Calculations on Zn on Hf's site near the interface of amorphous HfO2 on amorphous In3GaZn2O8 (2.5 Å into the amorphous HfO2 from interface 2, at a site bonded to 7 O) with HSE06 (remark: one site in one model; a metastable level; includes a wider rearrangement of the stack; involves a charge at which the stack's own anions bond to each other; this method missed its lab check) yield a transition level above valence band of amorphous In3GaZn2O8 (0/-1) of 2.13 eV, a transition level below conduction band of amorphous In3GaZn2O8 (0/-1) of 0.13 eV, a transition level above valence band of amorphous HfO2 (0/-1) of 2.07 eV and a transition level below conduction band of amorphous HfO2 (0/-1) of 3.48 eV.